Simulation summary

| Crystal | System | Theory | Remark | Result |
|---|---|---|---|---|
| clean (100)-oriented TiN surface | surface Ti atom (bonded to 5 N, and to F and W of the adsorbate; 0.1 Å above the adsorbate-free surface's top heavy atom; one of 2 alike) beside the adsorbed product of the step WF5* → WF4* + F* (earlier: WF6 dissociates at its bond to F), adsorption density 0.86 nm⁻² | RPBE ΔSCF on r2SCAN+rVV10 geometries | its lab check passed, but had no case like this; the product may have lower forms | Ti 2p3/2 relative binding energy (substrate line set to zero) 0.00 eV |
| bare C54-TiSi2(001) | surface Ti atom (bonded to 8 Si, and to Cl of the adsorbate; 0.1 Å above the adsorbate-free surface's top heavy atom; one of 3 alike) beside reacted GaCl3 (split into Ga (on Si) and 3 × Cl (on Ti)), coverage 0.64 per nm² | PBEsol ΔSCF on r2SCAN+rVV10 geometries | its lab check passed, but had no case like this; the thin slab distorts; the surface is metastable, as it has a lower form; other products may be lower | Ti 2p3/2 relative binding energy (substrate line set to zero) 0.79 eV |
| clean ($\bar{1}$11)-oriented monoclinic ZrO$_2$ surface | Ti atom (bonded to 4 N, and to 2 O of the surface) of intact adsorbed Ti(NMe2)4, adsorption density 0.75 nm⁻² | HSE06 ΔSCF on r2SCAN+rVV10 geometries | not checked against measurements; less sure for a transition metal in a compound | core-level Ti 2p3/2 binding-energy shift (relative to Ti bonded to 4 N in gaseous Ti(NMe2)4) 0.86 eV |